Computed values

compound, symmetry, theory, remark, formation energy [eV/atom]
NaBiTi2O6, P4/mmm, DFT-r2SCAN, -, -2.64
silver tin phosphide Ag3SnP7, "P21/m, monoclinic", DFT (LDA), -, -0.09
Nd3Y5Fe2Zn2, F-43m, DFT-PBE, -, -0.08
TaNb2SbO10, P4mm, DFT-PBE, doubtful: it includes the strain energy of another functional's geometry, -2.10
GeYInSe4, "I-4m2, tetragonal", DFT-PBEsol, -, -0.81
AlGa3N3As, "Cm, monoclinic", DFT-r2SCAN, -, -0.49
ZnNiC2O6, "R-3, rhombohedral", DFT-PBE, -, -1.29
potassium zinc oxide K2Zn6O7, "P42/mnm, tetragonal", DFT-r2SCAN, -, -1.63
cubic perovskite KPbBr3, -, WC, doubtful: it includes the strain energy of another functional's geometry, -1.28
GaIn2BSb4, Pm, DFT-PBE, -, 0.17
indium gallium oxide InGaO3, "C2/m, monoclinic", DFT-PBEsol, -, -1.69
HfNiTi2Si4, P4/mmm, WC, doubtful: it includes the strain energy of another functional's geometry, -0.49